Computed values

rev-vdW-DF2 predicts that Al(CH₂CHCH₂)(C₂H₅) on the Al-terminated (101̄1) surface of Ni₂Al₃ (remark: this method missed its lab check) has an energy of formation from Al(s), CH₄(g) and H₂(g) of 2.82 eV.
PBEsol predicts that a Zr_Ni-V_Ni pair in Ni (in the lowest-energy configuration along its migration path) (remark: the same calculation in RPBE missed its lab check) has a lowest eigenvalue of the elastic dipole tensor (positive for lattice expansion) of 1.4 eV, an intermediate eigenvalue of the elastic dipole tensor (positive for lattice expansion) of 8.6 eV and a maximum eigenvalue of the elastic dipole tensor Pij (positive = expansive) of 9.6 eV.
HSE06 on r2SCAN geometries gives an O atom (of a hydroxyl; neighbours Ga at 1.84 Å (which has 4 O), Zn at 2.03 Å (4 O); H at 0.987 Å; 0.99 Å from the defect) at interstitial H (charge +1; as a hydroxyl; nearest metals Zn at 2.3 Å, Zn at 2.4 Å, Zn at 2.4 Å, Ga at 2.6 Å and Zn at 3.1 Å) in amorphous Ga-Zn oxide (Ga:Zn = 1:5) (remark: such values missed their lab check; a learned potential made the glass; includes a lasting rearrangement of the glass; the sign means little, as η is near 1) a C_Q(¹⁷O) of -5.91 MHz and an EFG asymmetry parameter η of 0.91.
PBEsol on HSE06 geometries predicts that a C_O-Ga_Al pair in α-Al₂O₃ (R3̄c) (charge +3, spin 1/2, about C1 symmetry, nucleus: O with 1 C at 1.40 Å and 3 Al at 1.90 to 2.21 Å, 1.4 Å from the atom with the most spin) has a ¹⁷O hyperfine coupling (Axx + Ayy + Azz)/3 of -3.46 MHz, a uniaxial hyperfine constant b of the oxygen-17 nucleus (A∥ = a + 2b) of -15.1 MHz, a nuclear quadrupole coupling constant of ¹⁷O of -7.42 MHz and a spin density integrated over the atom's Voronoi cell of 0.085 electrons.
RPBE gives bismuth at the Σ19 (116)[11̄0] symmetric tilt boundary of body-centered cubic Mo (1 solute atom per 0.61 nm²) (remark: only its sign in r2SCAN was checked against measurements) a change in ideal work of separation per segregant atom, Rice-Wang thermodynamic model, segregant remaining at its as-fractured site (negative if embrittling) of -1.64 eV.
LAK on r2SCAN geometries gives a Ga atom (neighbours O at 1.87, 1.89, 1.92, 1.95 and 2.19 Å; nearest metal Zn at 2.85 Å; 4.44 Å from the defect) at an O vacancy holding one H (charge 0; as H on metal; the missing O was bonded to 2 Ga and 1 Zn; nearest metals Ga at 1.8 Å, Ga at 1.8 Å, Ga at 3.5 Å, Zn at 3.6 Å and Zn at 3.6 Å) in amorphous Ga-Zn oxide (Ga:Zn = 1:1) (remark: a learned potential made the glass; this form is never the stable one in HSE06) a spin-up minus spin-down s-electron count in the atomic PAW sphere of 0.002 electrons, a p-orbital spin population in the atom's PAW sphere of 0.000 electrons and a d-projected spin population within the atomic PAW sphere of 0.000 electrons.
r²SCAN predicts that a Ga vacancy with added 3 H near the interface of pseudomorphic Al0.25Ga0.75N on GaN(0001) (4.2 Å into the Al0.25Ga0.75N from interface 1, the Ga face, (0001), of GaN against Al0.25Ga0.75N) (remark: one site in one model; a broken-symmetry spin state; not checked against measurements) has a total binding energy with respect to 3 isolated H atoms (positive = stable), with the charge state held at +1 of 13.84 eV.
PBEsol ΔSCF on r2SCAN+rVV10 geometries predicts that an F atom (in FN; bonded to N) of reacted NF3 (split into FN (on Cu) and 2 × F (on Cu)) on clean Cu(100) surface (areal coverage of 0.99 per square nanometer) (remark: not checked against measurements; other products may be lower) has a F 1s BE shift (after adding the work function of the surface without adsorbates, reference: F attached to N in NF₃ vapor) of -6.36 eV.
HSE06 ΔSCF on r2SCAN+rVV10 geometries gives a Cl atom (bonded to Hf; one of 4 alike) of intact adsorbed HfCl4 on Si₀.₅Ge₀.₅(100) with Si–OH and Ge–H on every dimer, alternating sides along the dimer row (areal coverage of 0.82 per square nanometer) (remark: not checked against measurements; one random arrangement of the alloy) a ΔBE(Cl 2p3/2) vs. Cl bonded to Hf in HfCl₄(g) of -2.03 eV.
r2SCAN ΔSCF on r2SCAN+rVV10 geometries gives a Si atom (in H2ISi; bonded to 2 H and I, and to F of the surface) of reacted SiH2I2 (split into FH2ISi (with F from the slab, with no bond to the surface) and I (on Ti)) on fluorinated anatase TiO₂(101), with 5.2 terminal F and 5.2 bridging F per nm² (areal coverage of 0.86 per square nanometer) (remark: not checked against measurements; other products may be lower) a chemical shift of the silicon 2p3/2 binding energy relative to Si with 2 H and 2 I neighbours in SiH₂I₂ vapour of 0.06 eV, an initial-state contribution to the Si 2p3/2 core-level shift relative to Si bonded to 2 H and 2 I in gas-phase SiH₂I₂ of 0.42 eV and a final-state component of the Si 2p3/2 CLS vs Si bonded to 2 H and 2 I in SiH₂I₂(g) of -0.36 eV.
r2SCAN with half a core hole gives an O atom (neighbours Zn at 1.88 Å (which has 4 O), In at 2.10 Å (5 O), In at 2.13 Å (5 O)) in amorphous In-Zn mixed oxide with a molar In-to-Zn ratio of 1:2 (sample 4, generated by quenching, no defect introduced, smeared by 1 eV, energy axis anchored to the peak position measured for ZnO) (remark: such values missed their lab check; a learned potential made the glass) a X-ray absorption onset E_onset at the O K edge (0.25 Mb criterion) of 531.42 eV, an O K-edge XAS intensity-weighted average energy (IWAE, 528–548 eV) of 538.28 eV, a position of the 1st of 3 absorption peaks at the O K edge of 533.3 eV, an energy of the 2nd of 3 peaks in the O K-edge XANES of 535.1 eV and an O K-edge XANES peak position (peak 3 of 3) of 538.7 eV.
HSE06 ΔSCF on r2SCAN geometries gives an O atom (neighbours Ga at 1.84 Å (which has 4 O), Zn at 1.91 Å (4 O), Ga at 1.94 Å (5 O)) in amorphous Ga-Zn mixed oxide with a molar Ga-to-Zn ratio of 1:2 (no defects, quench #4) (remark: not checked against measurements; a learned potential made the glass) a ΔBE(O 1s) relative to the O mean in the defect-free film of -0.12 eV.
r2SCAN+rVV10 predicts that SnS₂ (P3̄m1) (1T, uniaxial stress, tensile along [0001], other stress components fully relaxed) has a true tensile stress σ at ε = 10% of 1.26 GPa, a true tensile stress σ at ε = 11.2% of 1.27 GPa, a true tensile stress σ at ε = 12.5% of 1.26 GPa, a true tensile stress σ at ε = 15% of 1.23 GPa and a true tensile stress σ at ε = 17.5% of 1.16 GPa.
rev-vdW-DF2 with HSE06 band edges predicts that interstitial Mo in Ga3AlP4 (P-43m) (an ordered alloy, with the pure elements as reservoirs) (remark: a lower state may be missing; not checked against measurements) has a formation energy with the Fermi level at midgap of 3.42 eV and a lowest-formation-energy charge state at midgap of 0.00 e.
HSE06 on r2SCAN geometries gives Ga-site Sn at the Ga-core Frank partial dislocation of vacancy character in GaAs (F4̄3m) (1/3⟨111⟩ partial dislocation, line along ⟨110⟩, fault in the (111) plane, core configuration of lowest energy found, periodic images of the defect 16.0 Å apart along the line) (remark: not checked against measurements) a thermodynamically stable defect charge state at the core, midgap Fermi level of 1 e and a thermodynamically stable defect charge state in bulk, midgap Fermi level of 1 e.
r2SCAN+rVV10 predicts that a free-standing (110) film of 4 cation layers cut from rutile (P42/mnm) GeO2 (2×1 cell, with 1 × (O added as a peroxide) on each face per 36 Å² cell) (remark: not checked against measurements) has a surface formation energy (mean of both faces, relative to the crystal and free O2 at 0 K) of 2.0 J m-2, a total energy minus the energies of bulk rutile (P42/mnm) and isolated O₂ at 0 K of 548.1 meV per cation, an E_ads per O bound as peroxide (vs. bare film + O₂, negative if favorable) of 1.205 eV, an absolute value of the vacuum-level discontinuity across the film of 0.00 eV and an ionization potential change ΔI compared with the bare slab (bulk valence band top to vacuum level, both faces averaged) of 0.13 eV.